Task: estimate the HSE06 result for the (11-20) ordered Ga0.25Al0.75P0.75As0.25 surface [P3m1, No. 156] (5.8 Å film).
Answer: calculated band gap 1.85 eV

Task: estimate the HSE06 result for a neutral O interstitial in Cs2LiCrI6 [P-3m1] (30-atom cell, from the pure elements) (remark: doubtful: it includes the strain energy of another functional's geometry).
Answer: formation energy 2.19 eV

Q: What does r²SCAN give for the (101) NbPd2Al3 surface [P4/mmm, No. 123] (11.3 Å film)?
A: The mean distance to the nearest neighbour is 2.590 Å, the distance between the film's outermost nuclei is 10.38 Å and the shortest distance between two atoms is 2.500 Å.

Task: estimate the rev-vdW-DF2 result for Ca3Rh8In [Cm, No. 8].
Answer: density of states within about 0.4 eV of the Fermi level 1.095 states/eV per atom

Q: What does HSE06 give for silver at the copper position (Ag_Cu) in CoCuF6 [C2/m, No. 12] (1 in 4)?
A: The largest spin moment on one atom is 3.274 μB.

Q: What does MS2 give for phosphorus at the selenium position (P_Se) in Al2TeSe4 [I4/m, No. 87] (1 in 16)?
A: The net spin moment of the cell is 0.976 μB and the largest spin moment on one atom is 0.235 μB.

Q: What does MVS give for the (010) Pd4AuIn surface [C2/m, No. 12] (7.8 Å film) (remark: doubtful)?
A: The density of states within about 0.2 eV of the Fermi level is 0.528 states/eV per atom.

Task: estimate the GW (G₀W₀@r²SCAN) result for Li3AlGa2O6 [Cm, No. 8].
Answer: calculated band gap 3.48 eV